Simulation summary

Crystal; System; Method; Remark; Result
β-Si3N4(0001) with 6.0 NH2 and 6.0 NH per nm²; band of the symmetric N-H stretch of weakly hydrogen-bonded NH2 bonded to Si (2 modes per cell) at the reacting site before the step N-H* + SiH3(NiPr2) → N-SiH3* + HNiPr2, 1.5 nm² cell; rev-vdW-DF2; such values missed their lab check in r2SCAN+rVV10; intensity-weighted mean harmonic frequency 3392 cm⁻¹
non-crystalline In–Ga–Zn oxide with [In]:[Ga]:[Zn] = 5:1:6; O atom (neighbours Zn at 1.97 Å (which has 5 O), In at 2.04 Å (6 O), In at 2.15 Å (5 O), Zn at 2.41 Å (5 O)), defect-free, quenched sample 4, 1 eV broadening, energy scale calibrated to ZnO's measured peak; r²SCAN with half a core hole; "not checked against measurements; a learned potential made the glass"; "oxygen K-edge photoabsorption cross section at peak 1 of 4 0.86 Mb; O K-edge XAS intensity at the top of peak 2 of 4 (as a cross section) 0.86 Mb; peak absorption cross section σ_peak at the oxygen K edge (3rd peak out of 4) 0.90 Mb; O K-edge XAS intensity at the top of peak 4 of 4 (as a cross section) 0.53 Mb"
MeOH adsorbed on bare hexagonal La2O3(0001); coverage 0.83 per nm², intact; r²SCAN+rVV10; at best metastable, as a reacted form is lower in r2SCAN+rVV10; adsorption energy (negative if bound) -0.80 eV
SiO2 (amorphous, dried, strained and exposed Si, free OH: 1.4/nm²); P atom (bonded to 3 H, and to Si of the surface) of intact adsorbed PH3, coverage 0.69 per nm²; HSE06 ΔSCF on r²SCAN+rVV10 geometries; "not checked against measurements; one small patch, and a learned potential made the glass; the surface is metastable, as it has a lower form"; P 2p3/2 core-level shift with respect to P bound to 3 H atoms in gaseous PH3 1.59 eV
the gas-phase reaction cyclo[C(CH2CH3)CH2CH2CHCHCH] → cyclo[C(CHCH3)CH2CHCHCHCH] + H2; -; ωB97M(2)//PBE0-D3(BJ); not checked against measurements; ΔH_298K of reaction 110.9 kJ mol⁻¹
gas-phase reaction Ir(iPr-amd)(C2H4)2 → Ir(iPr-amd)(C2H4) + C2H4; iPr-amd: N,N'-diisopropylacetamidinato; PBE0-D3(BJ); -; "shortest Ir-C bond length to the leaving ligand in the reactant 2.090 angstrom; r_max(Ir–C), leaving ligand, reactant 2.109 angstrom; Wiberg-Mayer bond order to the leaving group (total) 1.22; q_Bader(leaving ligand) in the reactant -0.16 e; electronic dissociation energy to unrelaxed fragments 297 kJ mol⁻¹"
adsorbate-free Cu(111); "surface Cu atom (bonded to 9 Cu, and to Zn of the adsorbate; level with the adsorbate-free surface's top heavy atom; one of 3 alike) beside reacted ZnMe2 (split into CH3Zn (on Cu) and CH3 (on Cu)), coverage 1.14 per nm²"; r²SCAN ΔSCF on r²SCAN+rVV10 geometries; "its lab check passed, but had no case like this; other products may be lower"; "Cu 2p3/2 binding energy (referenced to the Fermi level, calibrated to one measured line) 932.73 eV; Cu 2p3/2 BE shift from the substrate signal -0.07 eV; initial-state component of the Cu 2p3/2 binding energy shift with respect to the substrate line -0.08 eV; relaxation contribution to the Cu 2p3/2 chemical shift with respect to the substrate peak 0.01 eV"
gaseous RhF(NH2)⁻; triplet, anion of: amidofluororhodium; ωB97X-D3(BJ); -; "ZPE 0.662 eV; lowest harmonic vibrational frequency 41 cm⁻¹; maximum harmonic vibrational wavenumber 3608 cm⁻¹"
amorphous Ga-Zn-O with Ga:Zn = 1:2; "O atom (bonded to 2 Ga and 1 Zn; to 2 Ga and 2 Zn without the defect; 2.93 Å from the defect) at an O vacancy holding two H (charge 0; as two H on metals; the missing O was bonded to 2 Ga and 1 Zn; nearest metals Ga at 1.8 Å, Zn at 2.0 Å, Zn at 2.5 Å, Zn at 2.6 Å and Zn at 3.5 Å)"; r²SCAN; "not checked against measurements; a learned potential made the glass; includes a lasting rearrangement of the glass; with the core hole its sign may differ"; "initial-state O 1s binding energy relative to the average for oxygen in the defect-free film -0.01 eV; O 1s binding energy shift in the initial-state approximation, relative to the same atom without the defect -0.22 eV"
clean NiAl(110); reaction Mo(CO)6 → Mo(CO)5* + CO*, 0.92 nm² cell, gas at 10 Pa; transition-state theory on optB88-vdW//r²SCAN+rVV10; r2SCAN+rVV10 missed its lab check on sticking probabilities; "Arrhenius parameter E_a for the rate constant from the adsorbed state at 250 °C 0.02 eV; log10[k(250 °C)/s⁻¹] for the adsorbed precursor state reacting 12.5; log10(k_rev/s⁻¹) at 250 °C 0.8; log₁₀ of the forward reaction rate per surface site (s⁻¹) at 250 °C, back reaction ignored 0.8"
amorphous In-Ga-Zn oxide (In:Ga:Zn = 2:3:1); "O atom (bonded to 3 Ga; 3.60 Å from the defect) at interstitial H (charge -1; as a hydroxyl; nearest metals Ga at 2.4 Å, In at 2.6 Å, Ga at 2.6 Å, In at 3.0 Å and Zn at 3.1 Å)"; LAK on r²SCAN geometries; "such values missed their lab check; a learned potential made the glass; metals trap two of the electrons, and in HSE06 such forms are almost never as stable as charge +1"; C_Q(¹⁷O) 5.49 MHz
reaction Co(acac)3(g) + 1/2 Si2H6(g) → CoSi(s) + 9/4 CH3CHCHC(CH3)O(g) + 15/4 CO(g) + 3 H2(g); acac: acetylacetonate; ωB97M(2) with measured sublimation enthalpies and rev-vdW-DF2's formation energy of the solid; the same calculation in ωB97M-V missed its lab check; 298 K reaction enthalpy 3.48 eV